{"compound": "PtNi2Cu2Al5", "space_group": "P4mm", "method": "optB88-vdW", "remark": "doubtful: it includes the strain energy of another functional's geometry", "heat of formation [eV/atom]": -0.51}
{"compound": "Sr2FeTaO6", "space_group": "P4/mmm", "method": "DFT (PBEsol)", "heat of formation [eV/atom]": -2.69}
{"compound": "HfSn2Se6", "system": "two-dimensional crystal", "method": "r2SCAN meta-GGA", "heat of formation [eV/atom]": -0.75}
{"compound": "Ag2Co5Cu", "space_group": "Cmmm, No. 65", "method": "DFT-LDA", "heat of formation [eV/atom]": 0.38}